r²SCAN+D4 predicts that the (100) surface of In2STe2 [Imm2] (4.4 Å film) has an ionization potential (IP) of 5.8 eV.